Computed values

PW91 run on LaYAlScO6 (R3) (remark: doubtful) finished: orientationally averaged effective hole mass (harmonic average) = 1.995 m0
DFT (PBEsol) run on Mg2GeSiN4 (Pc), +1.2% strain applied along the [100] axis finished: orientationally averaged effective hole mass (harmonic average) = 1.661 m0, elastic strain energy = 1.262 meV atom⁻¹, uniaxial stress (tension positive) = 3.112 GPa
DFT (PBEsol) run on Ta3NbO10 (Pmm2), (001) biaxial strain, ε = +1% finished: orientationally averaged effective hole mass (harmonic average) = 1.746 m0
DFT-LDA run on SnSi7C8 (Cm), -4.5% strain applied along the [001] axis finished: orientationally averaged effective hole mass (harmonic average) = 0.979 m0
BLYP run on InSc3Al2N6 (P3m1), on the lattice of InGa3Al2N6 finished: orientationally averaged effective hole mass (harmonic average) = 0.890 m0
SCAN run on Sn2Pb2SSe3 (Pm), at 2 GPa finished: orientationally averaged effective hole mass (harmonic average) = 0.203 m0
DFT (PBEsol) run on SnSi3O8 (P1) (remark: doubtful) finished: orientationally averaged effective hole mass (harmonic average) = 3.348 m0
DFT (PBEsol) run on Ba2AlTaO6 (P4/mmm), -1% biaxial strain in the (001) plane (remark: doubtful) finished: orientationally averaged effective hole mass (harmonic average) = 1.408 m0
DFT (PBEsol) run on Ba2ZrTiO6 (P4/mmm), +1% biaxial strain in the (100) plane, other dimensions held (remark: doubtful) finished: orientationally averaged effective hole mass (harmonic average) = 1.179 m0
DFT (PBEsol) run on LaSO (Cmce), -1.5% strain applied along the [100] axis (remark: doubtful) finished: orientationally averaged effective hole mass (harmonic average) = 0.946 m0
DFT (PBEsol) run on Mg3Zn3S4Se2 (Cm) finished: orientationally averaged effective hole mass (harmonic average) = 0.590 m0
DFT (PBEsol) run on KMgSb (P4/nmm), (110) biaxial strain, ε = -3% (remark: doubtful) finished: orientationally averaged effective hole mass (harmonic average) = 0.520 m0
DFT (PBE) run on Li3Sb (Fm-3m), +2.4% biaxial strain in the (111) plane, other dimensions held finished: orientationally averaged effective hole mass (harmonic average) = 0.280 m0, elastic strain energy = 5.317 meV atom⁻¹, avg. in-plane stress (+ = tension) = 2.068 GPa
DFT (r2SCAN) run on high quartz (SiO2), -1% strain applied along the [0001] axis (remark: doubtful) finished: orientationally averaged effective hole mass (harmonic average) = 2.395 m0
rSCAN run on wolframite-type ScNbO4 (P2/c), +1% biaxial strain in the (001) plane (remark: doubtful) finished: orientationally averaged effective hole mass (harmonic average) = 2.846 m0
rVV10 run on MnSbS3 (R-3), under biaxial strain of -2.4% in the (0001) plane, other dimensions fixed finished: orientationally averaged effective hole mass (harmonic average) = 1.429 m0, highest spin moment of any atom = 2.406 μB, elastic strain energy = 12.43 meV atom⁻¹, avg. in-plane stress (+ = tension) = -4.142 GPa
DFT (PBE) run on CaCO3 (Ama2), -1% biaxial strain in the (001) plane (remark: doubtful) finished: orientationally averaged effective hole mass (harmonic average) = 2.765 m0
optB88-vdW run on Mo2S3Se (P2_1/m) finished: orientationally averaged effective hole mass (harmonic average) = 0.770 m0
vdW-DF-cx run on InAl5N6 (Cm), (100) biaxial strain, ε = +2.4% (remark: doubtful) finished: orientationally averaged effective hole mass (harmonic average) = 0.784 m0
DFT (PBEsol) run on ZrO2 (Pca2_1), (100) biaxial strain, ε = -1% finished: orientationally averaged effective hole mass (harmonic average) = 2.096 m0, elastic strain energy = 3.005 meV atom⁻¹, avg. in-plane stress (+ = tension) = -3.925 GPa
rSCAN run on LaLuAl2O6 (P4/mmm), at 4.5 GPa finished: orientationally averaged effective hole mass (harmonic average) = 1.345 m0
DFT (PBE) run on MoTe2, sheet finished: orientationally averaged effective hole mass (harmonic average) = 0.666 m0
LAK run on Pb2HfTiO6 (R3m) finished: orientationally averaged effective hole mass (harmonic average) = 0.707 m0, relative energy E_rel (reference: P4/mmm structure) = -27.24 meV atom⁻¹
r2SCAN+rVV10 run on SnSi11 (C2), lattice parameters set to GeSi11 values finished: orientationally averaged effective hole mass (harmonic average) = 0.217 m0